Simulation summary

With r2SCAN, we obtain for H diffusion along the Σ3 (111)[1-10] symmetric tilt grain boundary in fcc Al (remark: this method missed its lab check) an energy difference between substitutional H and the most stable state of H there of 0.29 eV and an excess energy of H on an interstitial site over the most favorable H configuration there of 0.00 eV. Calculations on in-plane diffusion of H in the Σ3 (112)/[11̄0] symmetric tilt GB of BCC Nb with PBEsol (remark: the same calculation in r2SCAN missed its lab check) yield an energy difference between substitutional H and the most stable state of H there of 2.25 eV and an excess energy of H on an interstitial site over the most favorable H configuration there of 0.00 eV. Calculations on H diffusion along the coherent interface of Ir(111) with Ru(0001) (matched at 1:1 surface cells, rotated by 0°, Ru strained by 0.5% and 0.5%) with RPBE (remark: the same calculation in r2SCAN missed its lab check; an idealized interface) yield an energy difference between substitutional H and the most stable state of H there of 1.04 eV. Calculations on H diffusion along the coincidence interface of Rh(111) with bcc Ta(110) (6:5 coincidence cell, rotation angle 19.5°, Ta strained by -0.4% and -2.4%) with PBEsol (remark: the same calculation in r2SCAN missed its lab check; an idealized interface; metastable, as the host can rebuild around the defect) yield an energy difference between substitutional H and the most stable state of H there of 1.15 eV.